At the r2SCAN + SOC level, holes in rucklidgeite (PbBi2Te4) in R-3m (remark: The undoped crystal's own electrons and holes change the coefficient by 10 μV/K or more up to 10¹⁹ per cm³ at 300 K, up to 10²⁰ at 600 K and up to 10²⁰ at 900 K, and the second set's often at heavier doping and lower temperature too. Those values hang on the gap, and on giving electrons and holes the same relaxation time. r2SCAN usually makes a gap too narrow. HSE06 gives these bands a gap of 0.11 eV) shows a thermopower S with 1e+21 carriers/cm³ at 900 K of 127 μV/K.

According to HSE06 + SOC, electrons in marcasite-type FeSe2 in Pnnm has a thermopower S with 1e+18 carriers/cm³ at 900 K of -701 μV/K, a thermopower S with 1e+19 carriers/cm³ at 900 K of -504 μV/K, a thermopower S with 1e+20 carriers/cm³ at 900 K of -315 μV/K and a thermopower S with 1e+21 carriers/cm³ at 900 K of -178 μV/K.

According to HSE06 + SOC, electrons in the conduction band of 51R-SiC in R3m has a thermopower S with 1e+18 carriers/cm³ at 900 K of -574 μV/K, a thermopower S with 1e+19 carriers/cm³ at 900 K of -376 μV/K, a thermopower S with 1e+20 carriers/cm³ at 900 K of -190 μV/K and a thermopower S with 1e+21 carriers/cm³ at 900 K of -107 μV/K.

According to r2SCAN + SOC, electrons in the conduction band of LaPdAs in P63/mmc (remark: The undoped crystal's own electrons and holes change the coefficient by 10 μV/K or more up to 10²¹ per cm³ at 300 K, up to 10²¹ at 600 K and up to 10²¹ at 900 K, and the second set's often at heavier doping and lower temperature too. Those values, of which some even have their sign reversed, hang on the overlap, and on giving electrons and holes the same relaxation time. r2SCAN can close a real gap. HSE06 gives these bands no gap) has a thermopower S with 1e+18 carriers/cm³ at 900 K of 7 μV/K, a thermopower S with 1e+19 carriers/cm³ at 900 K of 6 μV/K and a thermopower S with 1e+20 carriers/cm³ at 900 K of -3 μV/K.

At the r2SCAN + SOC level, p-type transport in LaAs2P3 in P21/m (remark: The undoped crystal's own electrons and holes change the coefficient by 10 μV/K or more up to 10²⁰ per cm³ at 300 K, up to 10²⁰ at 600 K and up to 10²⁰ at 900 K, and the second set's often at heavier doping and lower temperature too. Those values, of which some even have their sign reversed, hang on the overlap, and on giving electrons and holes the same relaxation time. r2SCAN can close a real gap. HSE06 gives these bands a gap of 0.09 eV) shows a thermopower S with 1e+18 carriers/cm³ at 900 K of -6 μV/K and a thermopower S with 1e+19 carriers/cm³ at 900 K of -3 μV/K.

At the r2SCAN + SOC level, p-type transport in Ir4Si5 in P21/m (remark: The undoped crystal's own electrons and holes change the coefficient by 10 μV/K or more up to 10²¹ per cm³ at 300 K, up to 10²¹ at 600 K and up to 10²¹ at 900 K, and the second set's often at heavier doping and lower temperature too. Those values, of which some even have their sign reversed, hang on the overlap, and on giving electrons and holes the same relaxation time. HSE06 gives these bands no gap) shows a thermopower S with 1e+18 carriers/cm³ at 900 K of -3 μV/K, a thermopower S with 1e+19 carriers/cm³ at 900 K of -3 μV/K and a thermopower S with 1e+21 carriers/cm³ at 900 K of -5 μV/K.

According to r2SCAN + SOC, p-type transport in Ba3BN3 in P4/mmm (remark: The undoped crystal's own electrons and holes change the coefficient by 10 μV/K or more up to 10¹⁸ per cm³ at 600 K and up to 10¹⁹ at 900 K, and the second set's often at heavier doping and lower temperature too. Those values hang on the gap, and on giving electrons and holes the same relaxation time. r2SCAN usually makes a gap too narrow. HSE06 gives these bands a gap of 1.31 eV) has a thermopower S with 1e+18 carriers/cm³ at 900 K of 20 μV/K.

At the HSE06 + SOC level, holes in Hf3Ir5B2 in P4/mbm shows a thermopower S with 1e+18 carriers/cm³ at 900 K of -3 μV/K, a thermopower S with 1e+19 carriers/cm³ at 900 K of -3 μV/K and a thermopower S with 1e+20 carriers/cm³ at 900 K of -3 μV/K.

According to HSE06 + SOC, p-type transport in Ruddlesden-Popper Ba2SnO4 has a thermopower S with 1e+18 carriers/cm³ at 900 K of 860 μV/K, a thermopower S with 1e+19 carriers/cm³ at 900 K of 661 μV/K, a thermopower S with 1e+20 carriers/cm³ at 900 K of 463 μV/K and a thermopower S with 1e+21 carriers/cm³ at 900 K of 268 μV/K.

At the HSE06 + SOC level, electrons in ZrSiTe in P4/nmm shows a thermopower S with 1e+18 carriers/cm³ at 900 K of -9 μV/K, a thermopower S with 1e+19 carriers/cm³ at 900 K of -9 μV/K, a thermopower S with 1e+20 carriers/cm³ at 900 K of -9 μV/K and a thermopower S with 1e+21 carriers/cm³ at 900 K of -6 μV/K.

At the HSE06 + SOC level, electrons in the conduction band of NbNiTe5 in Cmcm shows a thermopower S with 1e+18 carriers/cm³ at 900 K of -2 μV/K, a thermopower S with 1e+19 carriers/cm³ at 900 K of -2 μV/K, a thermopower S with 1e+20 carriers/cm³ at 900 K of -2 μV/K and a thermopower S with 1e+21 carriers/cm³ at 900 K of -2 μV/K.

At the HSE06 + SOC level, holes in Ga2S3 in R-3m shows a thermopower S with 1e+18 carriers/cm³ at 900 K of 293 μV/K, a thermopower S with 1e+19 carriers/cm³ at 900 K of 600 μV/K, a thermopower S with 1e+20 carriers/cm³ at 900 K of 412 μV/K and a thermopower S with 1e+21 carriers/cm³ at 900 K of 221 μV/K.

At the r2SCAN + SOC level, electrons in the conduction band of LaPdP in P63/mmc (remark: The undoped crystal's own electrons and holes change the coefficient by 10 μV/K or more up to 10²¹ per cm³ at 300 K, up to 10²¹ at 600 K and up to 10²¹ at 900 K, and the second set's often at heavier doping and lower temperature too. Those values hang on the overlap, and on giving electrons and holes the same relaxation time. r2SCAN can close a real gap. HSE06 gives these bands no gap) shows a thermopower S with 1e+18 carriers/cm³ at 900 K of -6 μV/K and a thermopower S with 1e+20 carriers/cm³ at 900 K of -9 μV/K.

At the r2SCAN + SOC level, p-type transport in Ba6Nb2O11 in P1 (remark: The holes are so heavy that they may hop rather than move in bands, which the calculation assumes) shows a thermopower S with 1e+18 carriers/cm³ at 900 K of 798 μV/K, a thermopower S with 1e+19 carriers/cm³ at 900 K of 599 μV/K, a thermopower S with 1e+20 carriers/cm³ at 900 K of 401 μV/K and a thermopower S with 1e+21 carriers/cm³ at 900 K of 199 μV/K.

According to HSE06 + SOC, holes in Cu2MgSnSe4 in I-42m has a thermopower S with 1e+18 carriers/cm³ at 900 K of 615 μV/K, a thermopower S with 1e+19 carriers/cm³ at 900 K of 504 μV/K, a thermopower S with 1e+20 carriers/cm³ at 900 K of 313 μV/K and a thermopower S with 1e+21 carriers/cm³ at 900 K of 151 μV/K.

According to HSE06 + SOC, electrons in the conduction band of ZnGeAs2 in P-4m2 has a thermopower S with 1e+18 carriers/cm³ at 900 K of -80 μV/K, a thermopower S with 1e+19 carriers/cm³ at 900 K of -125 μV/K and a thermopower S with 1e+20 carriers/cm³ at 900 K of -115 μV/K.